DFT results

formula, space group, experiment, functional, result
Ca5Si2O8(CO3), P21/c, "refractive index = 1.674 (spurrite, single crystal, at 589 nm)", r²SCAN shifted to the HSE06 gap, "nb(589 nm) 1.67; refractive index at 589 nm at 12° to the c axis 1.70; n (λ = 589 nm, E at 23° to a) 1.71"
Sc6ZnAs2, P-62m, -, r²SCAN, resistivity–mean free path product along the worst axis 54.9 ×10⁻¹⁶ Ω m²; spin polarization of the current 45 %